First-principles data

We ran DFT-HSE06 on a tellurium–vacancy defect pair (Te_Si–v_Si) in 3C-silicon carbide (F-43m) (in the most stable geometry along its diffusion pathway) (remark: depends on the cell's size; not checked against measurements) and found that its relaxation volume (charge 0) is -2.9 Å³.